Simulation summary

We ran HISS on a Ge vacancy near the interface of SiO2 on relaxed Si0.25Ge0.75(001) (6.1 Å into the Si0.25Ge0.75 from interface 2, at a site bonded to 3 Ge + 1 Si) (remark: one site in one model; one charge is only metastable; a nearby site is lower; a lower state of another sort isn't counted; the same calculation in HSE06 missed its lab check) and found that its transition level above valence band of Si0.25Ge0.75 (-2/-3) is 1.15 eV.